Computed values

compound	symmetry	case	theory	mean separation of the defect's hydrogen atom from 2 neighbouring fluorine atoms [Å]	H···F distance from the defect H atom to the nearest acceptor it points toward [Å]
CaF2	Fm-3m	interstitial H, charge +1, D2h symmetry	RPBE at r²SCAN's lattice	1.131	1.132